Sn3P4 (space group P6_3/m) was studied in PET-MAD-S 1.6 (machine-learned potential), where its shear modulus (Hill average) equals 18.58 GPa, its Young's modulus (Hill average) equals 49.33 GPa, its elastic constant C11 equals 73.10 GPa, its elastic constant C12 equals 38.36 GPa, its elastic constant C13 equals 29.90 GPa and its elastic constant C33 equals 86.04 GPa.
Ta3W4Ag (space group Pm) was studied in EAM (force field), where its shear modulus (Hill average) equals 95.67 GPa, its Young's modulus (Hill average) equals 251.9 GPa, its Poisson's ratio (Hill average) equals 0.317, its longitudinal speed of sound in a polycrystal equals 4.587 km/s, its transverse speed of sound in a polycrystal equals 2.376 km/s and its elastic Debye temperature equals 308.1 K.
Within GGA-PBEsol, MgSnN2 (magnesium tin nitride) (space group P3m1) is found to have a shear modulus (Hill average) of 57.37 GPa, a Young's modulus (Hill average) of 148.9 GPa, an elastic constant C11 of 217.8 GPa, an elastic constant C12 of 93.81 GPa, an elastic constant C13 of 71.56 GPa and an elastic constant C33 of 199.0 GPa.
Within r²SCAN, Al3P2Sb (space group P3m1) is found to have a shear modulus (Hill average) of 43.41 GPa, a Young's modulus (Hill average) of 109.2 GPa, an elastic constant C11 of 139.9 GPa, an elastic constant C12 of 44.75 GPa and an elastic constant C13 of 38.23 GPa.
Within PET-OMat-S (machine-learned potential), NaCl-type barium telluride is found to have a shear modulus (Hill average) of 16.00 GPa, a Young's modulus (Hill average) of 40.33 GPa, an elastic constant C11 of 65.51 GPa, an elastic constant C12 of 9.31 GPa, an elastic constant C44 of 10.77 GPa and a Poisson's ratio (Hill average) of 0.260.
Within CHGNet 0.3.0 (machine-learned potential), Au (gold) (space group I4/mmm) (remark: doubtful) is found to have a shear modulus (Hill average) of 7.72 GPa, a Young's modulus (Hill average) of 22.62 GPa, a Poisson's ratio (Hill average) of 0.465, a longitudinal speed of sound in a polycrystal of 2.555 km/s, a transverse speed of sound in a polycrystal of 0.654 km/s and an elastic Debye temperature of 84.64 K. Measurements on Au (Fm-3m) find a Young's modulus of 78 GPa (293 K), a Poisson's ratio of 0.4 (298 K), a longitudinal speed of sound of 3.2 km/s and a transverse speed of sound of 1200 m/s (293 K, hard drawn). Measurements on Au (fcc, Fm-3m) find a shear modulus of 27 GPa. Measurements on Au (phase not stated) find a Debye temperature of 165 K (limit as T approaches 0 K).
Within SevenNet-0+D3(BJ) (machine-learned potential), Cu2Nb4O11 (space group C2/m) is found to have a shear modulus (Hill average) of 13.94 GPa, a Young's modulus (Hill average) of 39.40 GPa, a Poisson's ratio (Hill average) of 0.413, a longitudinal speed of sound in a polycrystal of 4.492 km/s, a transverse speed of sound in a polycrystal of 1.727 km/s and an elastic Debye temperature of 241.4 K.
BiAsSTe2 (space group R3m) was studied in DFT-LDA, where its shear modulus (Hill average) equals 25.52 GPa, its Young's modulus (Hill average) equals 63.37 GPa, its elastic constant C11 equals 100.2 GPa, its elastic constant C12 equals 24.57 GPa, its elastic constant C13 equals 25.89 GPa and its elastic constant C33 equals 43.27 GPa.
Within GFN1-xTB (tight binding), fcc silver is found to have a shear modulus (Hill average) of 21.96 GPa, a Young's modulus (Hill average) of 61.85 GPa, an elastic constant C11 of 130.5 GPa, an elastic constant C12 of 103.2 GPa, an elastic constant C44 of 30.19 GPa and a Poisson's ratio (Hill average) of 0.408. Experimentally, Ag (Fm-3m) has a shear modulus of 28 GPa (approximate), a Young's modulus of 82.7 GPa (293 K, isotropic aggregate), a C11 of 119 GPa (single crystal), a C12 of 93.4 GPa (fcc, 298 K), a C44 of 46 GPa (fcc, single crystal) and a Poisson's ratio of 0.36 (polycrystal, 298 K).
Within PET-OMat-S (machine-learned potential), Ta2Nb2WGe5 (space group R-3m) is found to have a shear modulus (Hill average) of 32.66 GPa, a Young's modulus (Hill average) of 91.09 GPa, an elastic constant C11 of 195.6 GPa, an elastic constant C12 of 94.30 GPa, an elastic constant C13 of 142.6 GPa and an elastic constant C33 of 145.9 GPa.
Within PET-MAD-S 1.6 (machine-learned potential), Ta2Nb2AsP3 (space group C2) is found to have a shear modulus (Hill average) of 99.36 GPa and a Young's modulus (Hill average) of 248.9 GPa.
Within Stillinger-Weber (force field), Hg4S3Se (space group P3m1) is found to have a shear modulus (Hill average) of 22.69 GPa, a Young's modulus (Hill average) of 60.87 GPa, an elastic constant C11 of 96.12 GPa, an elastic constant C12 of 50.41 GPa, an elastic constant C13 of 45.48 GPa and an elastic constant C33 of 100.3 GPa.
TaNb3O8 (space group Pmmm) was studied in SevenNet-0 (machine-learned potential), where its shear modulus (Hill average) equals 68.60 GPa and its Young's modulus (Hill average) equals 186.4 GPa.
Within GGA-PBEsol, GaAlSb2 (space group P-4m2) is found to have a shear modulus (Hill average) of 30.12 GPa, a Young's modulus (Hill average) of 75.96 GPa, an elastic constant C11 of 98.74 GPa, an elastic constant C12 of 21.49 GPa and an elastic constant C13 of 38.94 GPa.
MgHg4S5 (space group I-4m2) was studied in r²SCAN, where its shear modulus (Hill average) equals 15.70 GPa, its Young's modulus (Hill average) equals 43.24 GPa, its elastic constant C11 equals 86.25 GPa, its elastic constant C12 equals 38.19 GPa and its elastic constant C13 equals 52.91 GPa.
InScAl2O6 (space group P2_1/c) was studied in MACE-MPA-0 (machine-learned potential), where its shear modulus (Hill average) equals 59.62 GPa and its Young's modulus (Hill average) equals 154.6 GPa.
InGaAlP3 (space group Imm2) was studied in MACE-MPA-0 (machine-learned potential), where its shear modulus (Hill average) equals 39.67 GPa, its Young's modulus (Hill average) equals 102.6 GPa, its Poisson's ratio (Hill average) equals 0.293, its Vickers hardness (empirical estimate) equals 5.989 GPa, its longitudinal speed of sound in a polycrystal equals 6.040 km/s and its transverse speed of sound in a polycrystal equals 3.266 km/s.
Within PET-MAD-S 1.6 (machine-learned potential), Sc3In2N5 (space group I4/mmm) is found to have a shear modulus (Hill average) of 130.2 GPa, a Young's modulus (Hill average) of 319.0 GPa, an elastic constant C11 of 386.8 GPa, an elastic constant C12 of 72.06 GPa, an elastic constant C13 of 125.3 GPa and an elastic constant C33 of 321.8 GPa.
wurtzite cadmium selenide was studied in PBE+rVV10L, where its shear modulus (Hill average) equals 13.57 GPa, its Young's modulus (Hill average) equals 37.19 GPa, its elastic constant C11 equals 67.00 GPa, its elastic constant C12 equals 41.35 GPa and its elastic constant C13 equals 34.76 GPa. Experiment gives it a shear modulus of 15.3 GPa, a Young's modulus of 42 GPa, a C11 of 74.9 GPa (wurtzite, single crystal, 298 K, adiabatic), a C12 of 45.2 GPa (single crystal, 298 K) and a C13 of 39.26 GPa (single crystal, 298 K).
Within MACE-MPA-0 (machine-learned potential), SnTiSi2O8 (space group Cmmm) is found to have a shear modulus (Hill average) of 139.8 GPa and a Young's modulus (Hill average) of 349.5 GPa.
S (space group P3221) was studied in GGA-PBEsol, where its shear modulus (Hill average) equals 7.40 GPa, its Young's modulus (Hill average) equals 18.68 GPa, its elastic constant C11 equals 8.66 GPa, its elastic constant C12 equals 3.43 GPa and its elastic constant C13 equals 9.22 GPa. Measurements on S (Fddd) find a Young's modulus of 19.5 GPa. Measurements on S (amorphous, glassy) find a shear modulus of 2.1 GPa (273 K).
HfMoCN (space group P3m1) was studied in MACE-MPA-0 (machine-learned potential), where its shear modulus (Hill average) equals 112.1 GPa, its Young's modulus (Hill average) equals 292.5 GPa, its elastic constant C11 equals 398.1 GPa, its elastic constant C12 equals 149.8 GPa, its elastic constant C13 equals 158.1 GPa and its elastic constant C33 equals 531.6 GPa.
Within GGA-PBEsol, SiGe (space group Cm) is found to have a shear modulus (Hill average) of 55.69 GPa and a Young's modulus (Hill average) of 136.2 GPa.
Within MACE-MPA-0 (machine-learned potential), BaCdC2O6 (space group R-3m) is found to have a shear modulus (Hill average) of 20.10 GPa, a Young's modulus (Hill average) of 54.67 GPa, an elastic constant C11 of 126.4 GPa, an elastic constant C12 of 57.73 GPa, an elastic constant C13 of 41.86 GPa and an elastic constant C33 of 76.32 GPa.
MgAu4Sn (space group F-43m) was studied in MACE-MPA-0 (machine-learned potential), where its shear modulus (Hill average) equals 8.36 GPa, its Young's modulus (Hill average) equals 24.27 GPa, its elastic constant C11 equals 88.81 GPa, its elastic constant C12 equals 82.11 GPa and its elastic constant C44 equals 15.14 GPa.
HfTi3Se8 (space group I-42m) was studied in GFN1-xTB (tight binding) (remark: doubtful), where its shear modulus (Hill average) equals 20.01 GPa, its Young's modulus (Hill average) equals 55.06 GPa, its Poisson's ratio (Hill average) equals 0.376, its longitudinal speed of sound in a polycrystal equals 3.934 km/s, its transverse speed of sound in a polycrystal equals 1.755 km/s and its elastic Debye temperature equals 216.0 K.
NaLi5Sb2 (space group P3m1) was studied in PET-OMat-S+D3(BJ) (machine-learned potential), where its shear modulus (Hill average) equals 23.00 GPa, its Young's modulus (Hill average) equals 54.65 GPa, its elastic constant C11 equals 72.48 GPa, its elastic constant C12 equals 14.05 GPa, its elastic constant C13 equals 6.00 GPa and its elastic constant C33 equals 66.54 GPa.
Within PET-OMAD-S (machine-learned potential), cubic scandium nitride (cell parameters taken from HfN) is found to have a shear modulus (Hill average) of 156.9 GPa, a Young's modulus (Hill average) of 368.1 GPa, an elastic constant C11 of 379.9 GPa, an elastic constant C12 of 91.57 GPa, an elastic constant C44 of 166.0 GPa and a Poisson's ratio (Hill average) of 0.173.
Within PET-MAD-S 1.6 (machine-learned potential), In2Te5 (diindium pentatelluride) (space group I4/m) is found to have a shear modulus (Hill average) of 12.34 GPa, a Young's modulus (Hill average) of 29.58 GPa, an elastic constant C11 of 32.79 GPa, an elastic constant C12 of 0.97 GPa, an elastic constant C13 of 9.56 GPa and an elastic constant C33 of 47.13 GPa.
Within PET-OMat-S (machine-learned potential), PdNiGeSi (space group Pm) is found to have a shear modulus (Hill average) of 53.16 GPa, a Young's modulus (Hill average) of 141.3 GPa, a Poisson's ratio (Hill average) of 0.329, a longitudinal speed of sound in a polycrystal of 5.202 km/s, a transverse speed of sound in a polycrystal of 2.626 km/s and an elastic Debye temperature of 361.0 K.
PtSTe (space group F-43m) was studied in WC, where its shear modulus (Hill average) equals 21.36 GPa, its Young's modulus (Hill average) equals 55.91 GPa, its elastic constant C11 equals 68.60 GPa, its elastic constant C12 equals 38.75 GPa and its elastic constant C44 equals 27.16 GPa.
Pt2NiIn (space group C2/m) was studied in PET-OMat-S (machine-learned potential), where its shear modulus (Hill average) equals 36.57 GPa, its Young's modulus (Hill average) equals 102.1 GPa, its Poisson's ratio (Hill average) equals 0.396, its longitudinal speed of sound in a polycrystal equals 3.776 km/s, its transverse speed of sound in a polycrystal equals 1.566 km/s and its elastic Debye temperature equals 210.7 K.